DFT results

When Al3CoCu2LiScTa (space group Pm) (-1.6% equibiaxial strain in (001)) is calculated with PBEsol, the cell volume per atom is 14.6 A^3/atom. When BaGe4Ni2SrZn2 (space group C222) (pressure: 12 GPa) is calculated with r2SCAN, the electronic density of states near the Fermi level (within about 0.2 eV) is 0.437 states/eV per atom. When BiCrTe2 (space group R-3m) is calculated with r2SCAN, the total magnetic moment per atom is 0.00 μB per atom. We ran r2SCAN on Co4Cu3Ni (space group Immm) and found that its total magnetic moment per atom is 0.99 μB per atom. When Al2LuMg3N3O3 (space group C2/m) is calculated with r2SCAN (remark: doubtful), the harmonic mean of the directional hole effective masses is 0.473 m₀. When Fe2Co2Al3Si (space group P4mm) is calculated with PET-OMat-S (machine-learned potential), the E_rel (reference: P4/mmm ordering, 8% unlike pairs) is -16.34 meV/atom. We ran PBEsol+DMFT on IrNi5 (space group P-62m) (pressure: 4 GPa) and found that its maximum long-time d-shell magnetic moment in the paramagnetic phase is 0.278 Bohr magnetons, its maximum equal-time d-shell moment is 1.059 Bohr magnetons and its quasiparticle mass renormalisation is 1.725. We ran r2SCAN on Sn4Ge3Si3 (space group Imm2) (-4.5% biaxial strain in the (001) plane) and found that its unit cell dimension a is 4.008 Å, its lattice parameter b is 4.029 Å, its unit cell dimension c is 31.04 Å, its density ρ is 5.147 g/cc, its nearest-neighbor distance averaged over all atoms is 2.500 Å and its minimum distance from Si to its nearest neighbors is 2.387 Å. When Rh4Ru5 (space group I4/mmm) is calculated with r2SCAN, the cell volume per atom is 13.7 A^3/atom. When Ti3Ta3Si4 (space group Amm2) is calculated with r2SCAN, the E_f is -0.77 eV/atom. We ran PBEsol on AgCu4PtSn2 (space group Pmm2) and found that its cell volume per atom is 14.9 A^3/atom. We ran r2SCAN on CdPb3SSe3 (space group Imm2) (+2% strain along the [100] axis, no transverse cell relaxation) (remark: doubtful) and found that its effective mass of electrons is 0.43 m₀.